Computed values

In4GaAl2As7 (R3m), neutral As vacancy (site 2 of 7), 42-atom cell by PBEsol → calculated gap between filled and empty levels 0.000 eV
SnGe8C (Cm) by HSE06 → density of states within about 0.4 eV of the Fermi level 0.065 states/eV per atom